Computed values

An O atom (bonded to 3 In; 3.26 Å from the defect) at an O vacancy holding one H (charge +1; as H on metal; the missing O was bonded to 3 In and 1 Zn; nearest metals In at 2.0 Å, In at 2.2 Å, Zn at 2.3 Å, In at 2.4 Å and Zn at 3.2 Å) in amorphous In-Ga-Zn oxide (In:Ga:Zn = 4:1:1) was studied in LAK on r²SCAN geometries (remark: such values missed their lab check; a learned potential made the glass), where its oxygen-17 quadrupolar coupling C_Q equals 5.75 MHz.
Within RPBE//rev-vdW-DF2, SiI3CH3 on the Mo/Si-terminated (110) surface of tetragonal MoSi2 (remark: the same calculation in rev-vdW-DF2 missed its lab check) is found to have an E_ads (negative if bound) of -1.19 eV and a formation energy ΔEf with respect to gaseous CH4, SiH4, HI and H2 of -2.78 eV.
Within r²SCAN+rVV10, initially bare Cu(100), after adsorbing 7.9 Br per nm² (1.01 nm² cell) (remark: from a provisional projection) is found to have an initial-state average ICOHP of the back bonds to Cu left unbroken, for surface Cu that gains 2 added Br neighbors of -0.91 eV and a bond-averaged ICOHP for intact back bonds from surface Cu with 2 added Br to neighboring Cu, after modification of -0.83 eV.
gaseous BH2(iPr) was studied in PBE0-D3(BJ), where its d(B-H), centre to ligand equals 1.199 Å, its d(B-C), centre to ligand equals 1.546 Å, its IAO atomic charge at the B centre equals 0.05 e and its QTAIM charge on the central B equals 1.92 e.